Simulation summary

[ωB97X-D3(BJ)] gaseous WO2(NEt2)2⁻, doublet, anion of: bis(diethylamido)dioxotungsten: O-W-O angle = 117 degrees